Calculated properties

Ga$_9$Ir$_2$Sr$_3$ in Immm, no. 71 by r2SCAN meta-GGA -> real dielectric function ε$_1$(633 nm) -0.74, imaginary part of the dielectric constant at a wavelength of 633 nm 20